zinc-blende InP, interstitial H atom, net charge +1 e / DFT (r2SCAN) / atoms-in-molecules (AIM) charge of one phosphorus atom 1.4 Å from the defect's center -0.10 e / atoms-in-molecules (AIM) charge of one indium atom 2.1 Å from the defect's center 0.80 e / avg. Bader charge (3 In sites, 3.2 Å from defect center) 0.82 e / avg. Bader charge (3 P sites, 3.5 Å from defect center) -0.81 e / avg. Bader charge (6 P sites, 4.3 Å from defect center) -0.82 e / avg. Bader charge (2 In sites, 4.5 Å from defect center) 0.83 e